DFT results

Crystal; System; Functional; Remark; Energy of the non-flat (heaped or upright) geometry referenced to the flat-lying geometry [eV]
a 4-atom Au cluster on monolayer MoTe2; unreacted with the surface; HSE06+D3(BJ)//r2SCAN+rVV10; "the same calculation in r2SCAN+rVV10 missed its lab check; the flat form isn't level"; -0.11
Nb_6/RuAl(110) (clean surface); prior to any reaction with the substrate; r2SCAN+rVV10; "this method missed its lab check; the slab's magnetism may be an artefact"; 0.98